Formula  Case  Functional  Remark  Result
Si dangling bond (backed by three Si) near the interface of HfO2/nitrided SiO2 on Si(001)  0.5 Å into the Si from interface 4, the lower (001) face of Si against SiO2  DFT-HSE06  one site in one model; this method missed its lab check  Fermi contact coupling of 29Si at the atom carrying the most spin, charge state 0 -260.3 MHz
substitutional Si on the C site near the SiO2/4H-SiC(11-20) interface  6.8 Å into the 4H-SiC from interface 2, at a site bonded to 4 Si  DFT-HSE06  one site in one model; this method missed its lab check  Fermi contact coupling of 29Si at the atom carrying the most spin, charge state +1 -3.7 MHz